{"compound": "WTiSe₃Te", "space_group": "P3m1, trigonal", "method": "OFR2", "N(E) within ~0.4 eV of E_F [states/eV per atom]": 0.396}
{"compound": "diamond (C)", "system": "under uniaxial strain of +2.4% in the [111] direction", "method": "r2SCAN", "static dielectric constant": 5.8, "expt.": "unstrained C (diamond, Fd-3m): static permittivity 5.5 (298 K)"}
{"compound": "PtAgCu₂", "space_group": "P4mm, tetragonal", "method": "MACE-MPA-0 (machine-learned potential)", "remark": "without LO-TO splitting", "highest Γ-point phonon frequency [1/cm]": 211}
{"compound": "Sr₂TaNO₃", "space_group": "Cmcm, orthorhombic", "system": "biaxially strained by -3.6% in the (010) plane", "method": "PBEsol", "mean in-plane stress (negative in compression) [GPa]": -10.64}
{"compound": "CuBiHfS₄", "space_group": "Imma, orthorhombic", "method": "r2SCAN+rVV10", "computed direct band gap [eV]": 0.726}
{"compound": "Sr3CaS2O2", "space_group": "Cmmm", "method": "r2SCAN+D3(BJ)-ATM", "hole conductivity effective mass (directional harmonic mean) [m₀]": 0.894, "maximum zone-centre vibrational frequency of the computational cell [1/cm]": 342.8}
{"compound": "In₇NP₆", "space_group": "I4̄m2, tetragonal", "method": "PET-OMAD-S (machine-learned potential)", "formation enthalpy [eV atom⁻¹]": -0.12}
{"compound": "TlSbTeO₆", "space_group": "P312, trigonal", "method": "PBEsol", "remark": "doubtful: two programs disagree under PBEsol", "extraordinary minus ordinary refractive index": -0.068}
{"compound": "Rh₇Ga", "space_group": "Fm3̄m, cubic", "method": "HSE06", "computed electronic band gap [eV]": 0.00}
{"compound": "Ga5P4Sb", "space_group": "I-4m2", "method": "PBEsol", "elastic constant C13 [GPa]": 54.04, "elastic constant C33 [GPa]": 120.0, "elastic constant C44 [GPa]": 56.70, "Voigt-Reuss-Hill Poisson ratio ν_VRH": 0.247, "calculated Vickers hardness (empirical relation) [GPa]": 7.010, "longitudinal sound velocity v_l (polycrystalline) [km/s]": 5.501}
{"compound": "SrAlSnH", "space_group": "P3m1", "method": "r2SCAN", "V/N [Å³ per atom]": 22.4}
{"compound": "TaPt", "space_group": "Amm2, orthorhombic", "method": "MACE-MPA-0 (machine-learned potential)", "bulk modulus B_0 [GPa]": 245}
{"compound": "Cd4Te3O", "space_group": "P-43m", "method": "PBEsol", "formation enthalpy [eV atom⁻¹]": -0.43}
{"compound": "Sn₃S₂Se₄", "space_group": "P3m1, trigonal", "system": "under uniaxial strain of -0.5% in the [0001] direction", "method": "HSE06+D3(BJ)", "computed electronic band gap [eV]": 1.36}
{"compound": "In₄Se₃S", "space_group": "R3m, rhombohedral", "system": "biaxially strained by -1% in the (0001) plane", "method": "LDA", "V/N [Å³ per atom]": 27.1}
{"compound": "WMoO6", "space_group": "R3m", "system": "at 2 GPa", "method": "r2SCAN", "V/N [Å³ per atom]": 13.9}
{"compound": "Hf3GeO8", "space_group": "Immm", "method": "PBEsol", "computed electronic band gap [eV]": 2.25}
{"compound": "Pd3In", "space_group": "Pm-3m", "method": "optB88-vdW", "remark": "without LO-TO splitting", "highest Γ-point phonon frequency [1/cm]": 192}
{"compound": "LaGaF6", "space_group": "R-3", "method": "r2SCAN", "remark": "doubtful: the cell's symmetry or starting geometry may have kept it from a lower structure", "softest optical mode frequency at q = 0 (negative if unstable) [1/cm]": -28.43}
{"compound": "Ga₇P₂Bi₂Sb₃", "space_group": "R3m, rhombohedral", "method": "PBEsol", "remark": "without LO-TO splitting", "highest Γ-point phonon frequency [1/cm]": 343}
{"compound": "Rb₂LiLuF₆", "space_group": "Fm3̄m, cubic", "method": "PBEsol", "bulk modulus B_0 [GPa]": 43}
{"compound": "TiCoGe₂Si₂", "space_group": "R3m, rhombohedral", "method": "PBEsol", "elastic constant C33 [GPa]": 281.8, "elastic constant C44 [GPa]": 106.3, "orientationally averaged unscreened plasma frequency [eV]": 3.729, "unscreened plasma energy in the basal plane [eV]": 3.610, "c-axis Drude plasma frequency [eV]": 3.957, "⟨ρλ⟩ (orientational average) [10⁻¹⁶ Ω m²]": 17.60}
{"compound": "Na2ZnSiS2Se2", "space_group": "Fmm2", "system": "+1.2% biaxial strain in the (010) plane", "method": "PET-OMAD-S (machine-learned potential)", "V/N [Å³ per atom]": 24.4}
{"compound": "TlInMo₂O₈", "space_group": "P3̄m1, trigonal", "method": "HSE06", "computed direct band gap [eV]": 5.843}
{"compound": "K₃H₂F", "space_group": "P3̄m1, trigonal", "method": "DD-r2SCANH", "computed electronic band gap [eV]": 6.77}
{"compound": "Ba₂CaCdC₄O₁₂", "space_group": "Pm, monoclinic", "method": "PBEsol", "formation enthalpy [eV atom⁻¹]": -2.11}
{"compound": "GaAl₂N₃", "space_group": "P3m1, trigonal", "system": "under 1.5 GPa pressure", "method": "mBEEF", "V/N [Å³ per atom]": 10.6}
{"compound": "TaCu₂Al", "space_group": "P4/mmm, tetragonal", "method": "SevenNet-l3i5 (machine-learned potential)", "V/N [Å³ per atom]": 14.2}
{"compound": "Rb4K2OTe2", "space_group": "I4/mmm", "method": "MS0", "mixing energy relative to Rb₆OTe₂ and K₆OTe₂ in the Fm3̄m structure [meV atom⁻¹]": 3.288}
{"compound": "In₃AlP₃Sb", "space_group": "Pmm2, orthorhombic", "method": "HSE06", "computed electronic band gap [eV]": 1.20}
{"compound": "SrHfCu₄Al₂", "space_group": "P6̄m2, hexagonal", "method": "r2SCAN", "V/N [Å³ per atom]": 17.7}
{"compound": "2H-WS₂", "system": "under +2.4% shear between [0001] and [112̄0]", "method": "rev-vdW-DF2", "computed electronic band gap [eV]": 0.95, "expt.": "unstrained WS2 (2H, P63/mmc): band gap 1.3 eV (bulk)"}